{"formula": "the reaction Si2H6* → SiH3SiH2* + H* on Ru(0001) precovered with 2.5 acac per nm²", "case": "1.59 nm² cell, acac: acetylacetonate", "xc": "optB88-vdW//rev-vdW-DF2", "remark": "the same calculation in rev-vdW-DF2 missed its lab check on clean surfaces' barriers; an adsorbate has partly split; an adsorbed state may be short-lived; it may split as it lands", "Ea from the adsorbed reactant [eV]": 0.02}
{"formula": "zinc blende Al₀.₇₅Sc₀.₂₅N co-doped with 8.33% Mg and 8.33% Ti on the cation sites", "case": "zero pressure, one Al₂₈Sc₁₂Ti₄Mg₄N₄₈ SQS", "xc": "PBEsol", "remark": "not checked against measurements", "cell parameter a [Å]": 4.538}
{"formula": "gaseous BBrI", "case": "name: bromoiodoboron", "xc": "binary-encounter-Bethe (BEB) theory on G0W0 levels//ωB97X-D3(BJ)", "remark": "not checked against measurements", "total electron-impact ionization cross section at 10 eV [Å²]": 0.202, "total electron-impact ionization cross section at 12 eV [Å²]": 0.983, "total electron-impact ionization cross section at 15 eV [Å²]": 3.04, "total electron-impact ionization cross section at 20 eV [Å²]": 6.04, "total electron-impact ionization cross section at 30 eV [Å²]": 9.51, "total electron-impact ionization cross section at 50 eV [Å²]": 11.6}
{"formula": "fluorine substituting for oxygen in amorphous indium gallium zinc oxide (In:Ga:Zn = 1:3:6)", "case": "fourfold oxygen site, bonds of 1.92 and 1.97 Å to Zn, 2.03 Å to Ga and 2.23 Å to In before defect formation", "xc": "DD-PBE0", "remark": "a learned potential made the glass; not checked against measurements; one site in one model; a lower form of another sort isn't counted", "Fermi level, counted upwards from the conduction band minimum, at which the ion takes two electrons and parts into a neutral O vacancy and a distant ion (charge +1) [eV]": -0.01}
{"formula": "interstitial carbon near the 4H-SiC(0001)/Al₂O₃ interface", "case": "1.0 Å into the amorphous Al2O3 from interface 1, the Si face, (0001), of 4H-SiC against Al2O3, bonded to 1 O + 1 Si at charge +2, bonded to 1 Al + 1 H + 1 O + 1 Si at charge -2", "xc": "HSE06", "remark": "one site in one model; the glass itself may hold the carrier; includes a wider rearrangement of the stack; the defect moves or rebonds away from this site; not converged with the cell's size; this method missed its lab check; includes rebonding", "vertical charge transition level (charge -1 to -2) above the valence-band maximum of 4H-SiC [eV]": 3.36, "relaxation energy after the vertical transition from charge -1 to -2 [eV]": 0.59, "vertical charge transition level (charge -2 to -1) above the valence-band maximum of 4H-SiC [eV]": 1.72, "relaxation energy after the vertical transition from charge -2 to -1 [eV]": 1.05, "configuration coordinate displacement ΔQ for the -1/-2 transition [amu^½ Å]": 8.2}
{"formula": "Cl-terminated Si(100)-(2×1) (one Cl per dimer atom)", "case": "etch step (*Si)2(*SiCl)SiCl → the surface without it + SiCl2(g) (SiCl2 leaving, with its neighbour's Cl; doped with P; P in place of a subsurface Si, two bonds from the site), A_cell = 1.18 nm²", "xc": "rev-vdW-DF2//r2SCAN+rVV10", "remark": "r2SCAN+rVV10 missed its lab check on barriers; a state is metallic, and so sensitive to the k-mesh; for the first to leave a perfect terrace; for very heavy doping, and the dopant's effect is uncertain by about 0.1 eV; the products lie above the transition state; the saddle covers only part of the step", "activation barrier [eV]": 3.38, "max(E_later − E_earlier) over all pairs of states on the reaction pathway, desorption included [eV]": 4.30}
{"formula": "bare Rh(111)", "case": "ordered monolayer of the sulfonic acid C4H10O3S (R-SO3H → RSO3* + ½ H2, R = butyl), 4.02 molecules per nm², 1 per cell", "xc": "rev-vdW-DF2", "remark": "not checked against measurements", "energy of reaction per attached molecule starting from the unfunctionalised substrate and the gas (negative if downhill) [eV]": -1.38, "reaction energy per unit area relative to the uncoated surface and gas-phase molecules (negative = favorable) [eV/nm²]": -5.5, "work function of the bare surface [eV]": 5.46}
{"formula": "the reaction Ta(NH3)I* → Ta(NH2)(HI)* on N-terminated ε-TaN(10-11)", "xc": "harmonic transition-state theory on optB88-vdW//rev-vdW-DF2", "remark": "the same calculation in rev-vdW-DF2 missed its lab check on barriers; the path's real top is probably higher; only an estimate, as no saddle converged", "log10 of the forward rate coefficient in s⁻¹ at 200 °C": -3.8, "log10 of the forward rate coefficient in s⁻¹ at 300 °C": -1.0, "log10 of the forward rate coefficient in s⁻¹ at 400 °C": 1.0, "300 °C reverse rate constant, log10(k/s⁻¹)": 9.6}
{"formula": "MgO", "sg": "Fm-3m", "case": "Fe on Mg's site, net spin 4 μB at charge 0 and 3 μB at charge -1", "xc": "r2SCAN + one-dimensional multiphonon theory with HSE06 coupling", "remark": "from an extrapolated curve; other routes probably dominate; such values missed their lab check badly, and real capture can be far faster", "σn(T = 300 K) for direct multiphonon capture of an electron at a defect of charge 0 [cm²]": 3.5e-20}
{"formula": "elementary step CH₃NH₂* → CH₃* + NH₂* on Ti₅Si₃(0001) with mixed Si/Ti termination", "xc": "rev-vdW-DF2", "remark": "the program warned about an electronic state", "transition-state C–N bond length for the bond being broken [Å]": 1.97, "absolute value of the transition-state imaginary frequency, frozen slab [cm-1]": 583, "total net Bader charge of the adsorbed species in the TS geometry [e]": -0.44, "ZPE correction to Ea,fwd [eV]": -0.18}
{"formula": "additional silver atom in the amorphous Ir₄₅Ta₅₅ matrix", "case": "relaxed from the largest voids, site-averaged", "xc": "r2SCAN", "remark": "not checked against measurements; a learned potential made the glass", "solution energy referenced to bulk Ag [eV]": 1.27}
{"formula": "TaIr", "sg": "Pmma", "case": "(010) top surface, current in that plane and perpendicular to [001], single crystal with fully diffuse surfaces", "xc": "PBEsol + a Boltzmann size-effect model", "remark": "not checked against measurements; its bulk resistivity comes from a calculation that missed its lab check; the lattice has imaginary phonons at 295 K in one or more functionals", "295 K resistivity of a square nanowire, 5 nm × 5 nm cross-section [μΩ-cm]": 65.6, "295 K resistivity of a square nanowire, 10 nm × 10 nm cross-section [μΩ-cm]": 55.2, "295 K resistivity of a square nanowire, 20 nm × 20 nm cross-section [μΩ-cm]": 50.0}
{"formula": "single Ta adatom on bare CoSi2(111), ending in a Si-Co-Si trilayer", "case": "adsorption only, no surface reaction", "xc": "RPBE", "remark": "the same calculation in r2SCAN+rVV10 missed its lab check", "binding energy relative to the free atom (positive = bound) [eV]": 7.51}
{"formula": "amorphous In-Ga-Zn oxide (In:Ga:Zn = 2:3:1)", "case": "Ga atom (bonded to 4 O at 1.84 to 1.88 Å), defect-free, quenched sample 4", "xc": "r2SCAN with semicore states", "remark": "such values missed their lab check; a learned potential made the glass", "gallium-71 quadrupolar coupling C_Q [MHz]": 12.5}
{"formula": "layer of atomic H on the Ni-terminated δ-Ni2Si(100) surface", "case": "b < a < c, H coverage 9.6 nm⁻²", "xc": "r2SCAN+rVV10 on rescaled rev-vdW-DF2 geometries", "remark": "the same calculation in rev-vdW-DF2 missed its lab check on pure metals; the clean slab may be magnetic; metastable, as a structure with two adatoms bonded lies lower", "E_ads per H atom (reference ½ H₂ gas, exothermic < 0) [eV]": -0.34}
{"formula": "octafluorocyclobutane adsorbed on fluorinated bixbyite Y2O3(111), with 3.1 bridging F per nm²", "case": "coverage 0.52 × 10¹⁴ cm⁻², molecular state", "xc": "r2SCAN+rVV10", "E_def(surface) [eV]": 0.01, "E_def(adsorbate) [eV]": 0.03, "ΔE_int of the deformed adsorbate and slab [eV]": -0.69, "change in nonlocal dispersion energy on adsorption [eV]": -0.33}
{"formula": "gaseous Mo(cod)", "case": "name: (1,5-cyclooctadiene)molybdenum", "xc": "binary-encounter-Bethe (BEB) theory on G0W0 levels//ωB97X-D3(BJ)", "remark": "not checked against measurements", "Maxwellian electron-impact ionization rate coefficient at Te = 2 eV [m³/s]": 2.9e-15, "Maxwellian electron-impact ionization rate coefficient at Te = 3 eV [m³/s]": 1.5e-14, "Maxwellian electron-impact ionization rate coefficient at Te = 5 eV [m³/s]": 6.8e-14, "Maxwellian electron-impact ionization rate coefficient at Te = 10 eV [m³/s]": 2.7e-13}
{"formula": "hydroxylated monoclinic HfO2(-111), with 2.3 terminal OH and 2.3 bridging OH per nm²", "case": "Hf atom (in C6H17HfN3; bonded to 3 N and C, and to 2 O of the surface) of the adsorbed product of the step O-Hf(NMe2)3* + O → O-Hf(NMe2)2(NMeCH2)* + OH (earlier: Hf(NMe2)4 binds at O-H and loses NMe2 as HNMe2), coverage 0.76 per nm²", "xc": "HSE06 ΔSCF on r2SCAN+rVV10 geometries", "remark": "its lab check passed, but had no case like this; the product may have lower forms; less sure for a transition metal in a compound", "Hf 4f7/2 BE shift from the substrate signal [eV]": -0.74}
{"formula": "4H-SiC", "case": "defect pair of the carbon self-interstitial and a vanadium substitutional on silicon, 4H polytype, charge 0, spin 1/2, on the quasi-cubic site of Si, about Cs symmetry, nucleus: Si with 4 C at 1.85 to 1.89 Å, 3.33 Å from the atom with the most spin, mean of 2 alike", "xc": "HSE06", "remark": "the isotropic part lacks core polarization", "smallest-magnitude principal value of the ²⁹Si hyperfine tensor [MHz]": -54.9, "middle principal silicon-29 HFC value by magnitude [MHz]": -55.1, "largest-magnitude principal value of the ²⁹Si hyperfine tensor [MHz]": -76.6}
{"formula": "amorphous ternary oxide containing indium and gallium in a mole ratio of 1 to 2", "case": "nearest metal to an H on metal at an O vacancy holding one H (charge +1)", "xc": "HSE06 on r2SCAN geometries", "remark": "such values missed their lab check; a learned potential made the glass; some sites aren't minima in HSE06; some sites include a lasting rearrangement of the glass", "average absolute value of e²qQ/h (C_Q) for ⁷¹Ga at 21 such sites occupied by gallium [MHz]": 23.3, "minimum absolute ⁷¹Ga quadrupolar coupling constant C_Q among 21 sites where that atom is Ga [MHz]": 6.0, "largest magnitude of the ⁷¹Ga quadrupole coupling constant C_Q over 21 sites where the metal is Ga [MHz]": 47.0, "1σ spread of the ⁷¹Ga NQCC (C_Q, absolute value) across 21 Ga-occupied sites [MHz]": 10.6, "mean abs. C_Q(⁷¹Ga), 13 GaO_3H_1 sites [MHz]": 23.1, "mean abs. C_Q(⁷¹Ga), 8 GaO_4H_1 sites [MHz]": 23.5}
{"formula": "hexagonal Ti₃SiC₂", "sg": "P6₃/mmc", "case": "molybdenum substitutional on titanium (Mo_Ti), most stable of the symmetry-inequivalent sites", "xc": "optB86b-vdW on r2SCAN geometries", "remark": "not checked against measurements", "solution energy of Mo relative to bulk Mo and bulk Ti [eV]": 1.10}
{"formula": "α-Ga2O3 (R-3c) with H on 2.08% of the O sites (1.3×10²¹ cm⁻³)", "case": "periodic array of neutral dopants, at the undoped r2SCAN lattice, no spin-orbit coupling", "xc": "LAK on r2SCAN geometries", "remark": "not checked against measurements", "Fermi level position above the CBM (pristine host, same electron density, compensating jellium) [eV]": 1.261}
{"formula": "amorphous Ga₂O₃", "case": "O atom (bonded to 3 Ga; 3.19 Å from the defect) (the lower in coupling of 2 such) at interstitial H (charge -1; as a hydroxyl; nearest metals Ga at 2.4 Å, Ga at 2.5 Å, Ga at 2.6 Å, Ga at 2.6 Å and Ga at 2.9 Å)", "xc": "r2SCAN", "remark": "such values missed their lab check; a learned potential made the glass; metals trap two of the electrons; includes a lasting rearrangement of the glass", "¹⁷O C_Q [MHz]": 2.99, "electric-field-gradient (EFG) asymmetry η": 0.55}
{"formula": "an extra Ni atom in porous organosilicate glass (SiCOH) with two methyl groups to three Si", "case": "charge 0, mean over cells", "xc": "DD-PBE0 on r2SCAN geometries", "remark": "not checked against measurements; the glass is a bond-switching model; a saddle is unconfirmed; an electronic state is unsure", "diffusion barrier for 10 Å of travel starting at the global-minimum site [eV]": 1.73}